Relaxed structures from a DFT study of the reaction NH3(g) → NH2* + H* (dissociative adsorption) at the two atoms of one dimer (bare Ge and bare Ge) on otherwise Cl-covered Ge(001)-2×1

They can include metastable forms and reference structures, such as a clean host or a free molecule. Learned potentials proposed many of the starting structures, and made any amorphous part.

A slab (Cl14Ge112H35N), relaxed in r2SCAN+rVV10 with the first 64 atoms held:
162
Lattice="16.001 0 0 0 16.001 0 0 0 25" pbc="T T F"
H 2 0.829 6
H 6 0.829 6
H 10.001 0.829 6
H 14.001 0.829 6
H 2 3.171 6
H 6 3.171 6
H 10.001 3.171 6
H 14.001 3.171 6
H 2 4.829 6
H 6 4.829 6
H 10.001 4.829 6
H 14.001 4.829 6
H 2 7.171 6
H 6 7.171 6
H 10.001 7.171 6
H 14.001 7.171 6
H 2 8.83 6
H 6 8.83 6
H 10.001 8.83 6
H 14.001 8.83 6
H 2 11.172 6
H 6 11.172 6
H 10.001 11.172 6
H 14.001 11.172 6
H 2 12.83 6
H 6 12.83 6
H 10.001 12.83 6
H 14.001 12.83 6
H 2 15.172 6
H 6 15.172 6
H 10.001 15.172 6
H 14.001 15.172 6
Ge 2 2 7
Ge 6 2 7
Ge 10.001 2 7
Ge 14.001 2 7
Ge 2 6 7
Ge 6 6 7
Ge 10.001 6 7
Ge 14.001 6 7
Ge 2 10.001 7
Ge 6 10.001 7
Ge 10.001 10.001 7
Ge 14.001 10.001 7
Ge 2 14.001 7
Ge 6 14.001 7
Ge 10.001 14.001 7
Ge 14.001 14.001 7
Ge 0 2 8.414
Ge 4 2 8.414
Ge 8.001 2 8.414
Ge 12.001 2 8.414
Ge 0 6 8.414
Ge 4 6 8.414
Ge 8.001 6 8.414
Ge 12.001 6 8.414
Ge 0 10.001 8.414
Ge 4 10.001 8.414
Ge 8.001 10.001 8.414
Ge 12.001 10.001 8.414
Ge 0 14.001 8.414
Ge 4 14.001 8.414
Ge 8.001 14.001 8.414
Ge 12.001 14.001 8.414
Ge 4.03 0 9.826
Ge 7.977 0 9.826
Ge 12.021 0 9.83
Ge 15.97 0 9.823
Ge 4.027 3.999 9.822
Ge 7.983 3.999 9.823
Ge 12.03 3.999 9.826
Ge 15.961 4.002 9.827
Ge 4.023 8 9.816
Ge 7.98 8.001 9.813
Ge 12.04 8 9.817
Ge 15.966 8.001 9.82
Ge 4.027 12.001 9.822
Ge 7.983 12.002 9.823
Ge 12.029 12.001 9.827
Ge 15.961 11.999 9.827
Ge 1.995 8 11.149
Ge 10.009 8.001 11.138
Ge 1.999 0 11.158
Ge 9.995 0 11.183
Ge 1.994 3.997 11.154
Ge 10.006 4.002 11.17
Ge 1.994 12.004 11.153
Ge 10.006 11.997 11.172
Ge 6.006 0 11.314
Ge 13.999 0 11.312
Ge 6.007 3.993 11.299
Ge 13.993 4.018 11.33
Ge 6.001 8.001 11.283
Ge 14.006 8 11.317
Ge 6.007 12.009 11.3
Ge 13.993 11.982 11.33
Ge 1.996 2 12.535
Ge 1.988 6 12.523
Ge 10.044 6.016 12.522
Ge 1.988 10 12.523
Ge 10.041 9.983 12.526
Ge 1.996 14.001 12.535
Ge 9.997 2.007 12.559
Ge 9.997 13.993 12.559
Ge 6.011 6.004 12.732
Ge 6.011 9.998 12.733
Ge 6.007 2.002 12.772
Ge 13.994 2.002 12.767
Ge 13.958 6.02 12.801
Ge 13.957 9.98 12.801
Ge 6.007 14 12.772
Ge 13.994 13.998 12.767
Ge 3.92 5.986 14.037
Ge 8.108 6.029 14.021
Ge 3.92 10.016 14.036
Ge 8.106 9.973 14.029
Ge 0.085 2.001 14.079
Ge 3.912 1.998 14.073
Ge 8.083 2.01 14.116
Ge 11.914 2.014 14.098
Ge 0.084 6.008 14.079
Ge 11.878 6.18 14.147
Ge 11.878 9.822 14.148
Ge 0.084 9.993 14.079
Ge 0.085 14 14.079
Ge 3.912 14.003 14.073
Ge 8.083 13.991 14.116
Ge 11.914 13.986 14.098
Ge 8.925 7.998 15.239
Ge 0.738 -0.001 15.333
Ge 3.259 0 15.331
Ge 11.274 0 15.347
Ge 0.741 4.005 15.328
Ge 3.263 4.004 15.317
Ge 8.781 4.054 15.288
Ge 11.306 4.074 15.283
Ge 0.773 8 15.342
Ge 3.307 8.001 15.27
Ge 8.78 11.949 15.292
Ge 11.305 11.927 15.285
Ge 0.741 11.995 15.328
Ge 3.262 11.998 15.318
Ge 8.75 0 15.354
Ge 11.442 8 15.853
H 6.854 8.01 16.871
N 7.867 7.974 17.014
Cl 4.289 8.002 17.234
Cl 4.022 4.034 17.337
Cl 11.96 4.068 17.347
Cl 8.047 4.326 17.335
Cl 8.047 11.689 17.337
Cl 11.961 11.934 17.348
Cl 4.021 11.968 17.337
Cl 0.006 -0.001 17.357
Cl 4.004 0 17.351
Cl 8.025 0.001 17.385
Cl 11.999 0.001 17.374
Cl 0.024 4.003 17.359
Cl 0.067 8 17.38
Cl 0.023 11.997 17.358
H 8.071 7.114 17.524
H 8.123 8.778 17.587
